Calculated properties

Calculations on a LaRh gate electrode on a-HfO2 with r2SCAN with HSE06 band edges (remark: a learned potential made the glass; doubtful) yield a p-type Schottky barrier of 4.44 eV.
Calculations on Fm-3m Ag(110)/I-42d CuAlTe2(110) with r2SCAN+rVV10 yield a minimum distance across the interface d_min of 2.68 Å and an interface dipole barrier of -0.534 eV.
With r2SCAN+rVV10, we obtain for F-43m AlSb(110)/Fm-3m CsF(110), coincidence cell 3 an ideal work of separation (W_sep) of 0.899 J m⁻², a minimum distance across the interface d_min of 1.80 Å and an interface dipole barrier of 4.69 eV.
With r2SCAN+rVV10 with HSE06 band edges, we obtain for the P-3m1 MgCl2(0001)/R-3m GaGeTe(0001) heterojunction a barrier height for holes going from the film to the substrate of -4.34 eV and a barrier height for electrons going from the substrate to the film of 1.86 eV.